Calculated properties

With DFT (PBEsol), we obtain for the (010) Ca5ZnO6 surface (space group C2/m) (film 14.9 angstroms in thickness) a surface energy of 1.45 J/m².
Calculations on the (110) NaCuC2 surface (space group P4/mmm) (film 7.9 angstroms in thickness) with HSE06 hybrid DFT yield an electron affinity of 3.36 eV.
Calculations on a neutral Ba-on-Sr antisite in Ba3Sr2Al5Sn (space group P-6m2) (33-atom cell, from the pure elements) with r²SCAN+SOC (remark: doubtful: it includes the strain energy of another functional's geometry) yield a formation energy of -0.06 eV.
With DFT-LDA, we obtain for neutral N at an interstitial site in ScPd5In2 (space group I4/mmm) (supercell size: 32 atoms) a density of states within about 0.4 eV of the Fermi level of 0.341 states/eV per atom.